DFT results

* tetragonal LaSnY (I4/mmm): r²SCAN Sn 5s electron count per atom (filled states) 1.4, centre of gravity of the occupied Sn 5s states with respect to the Fermi energy -7.16 eV, Sn 5p electron count per atom (filled states) 3.2, centre of gravity of the occupied Sn 5p states with respect to the Fermi energy -1.77 eV
* trigonal CsFeMo₂O₈ (P3̄): r²SCAN+U shifted to the HSE06 gap refractive index at 589 nm (E ⊥ c) 1.94, c-axis refractive index at 589 nm 1.95